DFT results

interstitial Zn near the interface of amorphous SiO2 on amorphous InGaZnO4 (model 2) (0.7 Å into the amorphous SiO2 from interface 1, bonded to 4 O at charge +2, bonded to 4 O at charge 0) was studied in HSE06 (remark: one site in one model; one charge is only metastable; includes a wider rearrangement of the stack; not converged with the cell's size; this method missed its lab check; includes rebonding), where its Franck–Condon (vertical) transition level from charge +1 to +2, above Ev of a-InGaZnO4 equals 1.14 eV, its Franck-Condon relaxation energy in charge state +2 after the vertical transition from +1 equals 1.61 eV and its configuration coordinate displacement ΔQ for the +2/+1 transition equals 27.4 amu^½ Å.
interstitial-type O defect near the boundary of non-crystalline HfO2 on non-crystalline InGaZnO4 (0.7 Å into the amorphous InGaZnO4 from interface 2, bonded to 1 Hf + 1 In + 1 O at charge +1, bonded to 2 Hf + 1 In at charge -2) was studied in HSE06 (remark: one site in one model; this method missed its lab check; includes rebonding), where its Franck–Condon (vertical) transition level from charge +1 to 0, above Ev of a-InGaZnO4 equals 3.29 eV, its Franck-Condon relaxation energy in charge state 0 after the vertical transition from +1 equals 1.67 eV, its Franck–Condon (vertical) transition level from charge 0 to +1, above Ev of a-InGaZnO4 equals 0.29 eV, its Franck-Condon relaxation energy in charge state +1 after the vertical transition from 0 equals 1.32 eV and its configuration coordinate displacement ΔQ for the +1/0 transition equals 6.4 amu^½ Å.
Within HSE06, N on O's site near the interface of amorphous Al2O3 on amorphous InGaZnO4 (0.6 Å into the amorphous InGaZnO4 from interface 2, at a site bonded to 1 Al + 1 Ga + 1 In) (remark: one site in one model; the glass itself may hold the carrier; not converged with the cell's size; this method missed its lab check; includes rebonding) is found to have a Franck–Condon (vertical) transition level from charge 0 to +1, above Ev of a-InGaZnO4 of 0.18 eV, a Franck-Condon relaxation energy in charge state +1 after the vertical transition from 0 of 1.97 eV and a configuration coordinate displacement ΔQ for the +1/0 transition of 7.4 amu^½ Å.